Calculations on C12H9Br2IN2Zn [P-1] with r2SCAN+rVV10 shifted to the HSE06 gap yield a calculated excess of the optical onset over the energy gap of 0.07 eV, an absorption threshold for vertical transitions at α = 10 μm⁻¹ of 2.86 eV, a direct absorption coefficient at 589 nm of 0.00 per μm and a η_max of an ideal 0.5 μm thick solar cell (direct transitions only) of 9.0 %.
With r²SCAN, we obtain for Sc8P3Te4Se [R-3m, rhombohedral] a L* of 63, an a* coordinate in CIELAB color space of 3, a CIELAB b* of 3 and a CIE 1976 a,b chroma of 4.
With r2SCAN+rVV10 shifted to the HSE06 gap, we obtain for BaAgP [P63/mmc, hexagonal] a calculated excess of the optical onset over the energy gap of 0.47 eV, an absorption threshold for vertical transitions at α = 10 μm⁻¹ of 2.05 eV, a direct absorption coefficient at 589 nm of 11 per μm and a η_max of an ideal 0.5 μm thick solar cell (direct transitions only) of 16.0 %.
With r²SCAN, we obtain for BaAu8Bi3 [P3m1, trigonal] an imaginary part of the interband dielectric function at 3 eV of 13 and an imaginary part of the interband dielectric function at 5 eV of 6.3.
With r²SCAN, we obtain for Y6FeGe2 [P-62m, hexagonal] a saturation magnetisation μ_0M_s of 0.049 T and a spin polarization P at the Fermi energy of 49 %.
Calculations on ScTa2Fe9 [R-3m, rhombohedral] with r²SCAN yield a Sc 3d electron count per atom (filled states) of 1.9, a scandium 3d band centre (filled states only, Fermi level at zero) of -2.06 eV, a Ta 5d electron count per atom (filled states) of 4.0, a tantalum 5d band centre (filled states only, Fermi level at zero) of -2.74 eV, a Fe 3d electron count per atom (filled states) of 6.8 and an iron 3d band centre (filled states only, Fermi level at zero) of -2.55 eV.
With r²SCAN, we obtain for Au5GaSn [P4/mmm, tetragonal] a mean imaginary part of the interband dielectric function from 800 to 2500 nm of 51.
With r²SCAN, we obtain for NiCr5S8 [P2/m] a shear modulus of 51.3 GPa, a modulus of elasticity in tension of 127 GPa, a ν of 0.24, a calculated density of 4.09 g/cc, a bulk modulus (K) of 81.4 GPa and a universal anisotropic index of 0.21.
With r²SCAN, we obtain for Ce2NiO2Se2 [P-4m2, tetragonal] a volume per atom of 18 Å³/atom.
With r²SCAN, we obtain for La2Pt4In5 [Fmmm, orthorhombic] a C44 of 48.2 GPa, a C55 of 35.3 GPa and a C66 of 32.6 GPa.
With r²SCAN, we obtain for La2Ni3Si5 [Ibam, orthorhombic] an unscreened free-carrier plasma energy ħω_p of 3.26 eV, a smallest eigenvalue of the unscreened plasma frequency tensor of 2.43 eV, an energy of the lowest-lying plasmon of 15.75 eV, a total solar absorptance of an opaque surface of 46 %, a visible light transmittance of a 10 nm film of 25 % and a width of the energy range where the principal components of Re ε differ in sign of 0.00 eV.
Calculations on AgCr(SeO3)2 [Pna21] with r2SCAN+U yield an electron DOS effective mass of 0.97 m_0, a conduction band effective density of states N_c at 300 K of 2.4e+19 cm^-3, an energy separation to the next conduction band of the same spin of 0.35 eV, an effective mass of holes of 4.3 m_0, a m*_DOS,h of 3.7 m_0 and an effective valence band density of states (300 K) of 1.8e+20 cm^-3.